Calculated properties

BaLaThCu<sub>3</sub>Bi<sub>4</sub> in Cc, temperature: 300, bands: hse06, carriers: holes, doping: 19 by strained cells' levels (r²SCAN, without spin-orbit coupling) => hole deformation potential 1.0 eV
Sr<sub>3</sub>Ag<sub>8</sub>TiNb<sub>3</sub>O<sub>13</sub> in P4/n by r²SCAN+rVV10, from the optical spectrum => intraband plasma frequency 3.26 eV
Sr<sub>4</sub>O<sub>3</sub> in R-3m by r²SCAN+rVV10 => total magnetic moment per atom 0.0 μB per atom
Cs<sub>2</sub>Cl in P-3m1, spin-orbit: if heavy by r2SCAN => electron-phonon resistivity at 300 K along the direction of highest conductivity 7.40 μΩ cm, ratio of the largest to the smallest principal resistivity 132.77, ρ<sub>ph</sub>(77 K) from Ziman's formula (r2SCAN, with any SOC correction) 2.55 μΩ cm, d ln ρ<sub>e</sub>-ph/dT at T = 300 K (r2SCAN, SOC-corrected where applicable) 0.339 % per K, Drude relaxation time at 300 K (r2SCAN, with any spin-orbit correction) 112.3 fs, plasma frequency ω<sub>p</sub> (r²SCAN, with any spin-orbit correction) 1.99 eV